Simulation summary

hydroxylated monoclinic HfO2(-111), with 2.3 terminal OH, 2.3 bridging OH and 2.3 H2O per nm², reaction O-H* + SiH(NMe2)3 → O-SiH(NMe2)2* + HNMe2 (first ligand exchange), 1.31 nm² cell | rev-vdW-DF2//r2SCAN+rVV10 (remark: not checked against measurements) | adsorption energy before reaction (negative if bound): -0.70 eV | reaction energy (from the separated reactants to the separated products): -0.83 eV | reaction energy (from the separated reactants to the separated products, at the best site found): -1.14 eV | reaction energy (from the separated reactants to the adsorbed products, before desorption): -1.33 eV | desorption energy of the gaseous product: 0.51 eV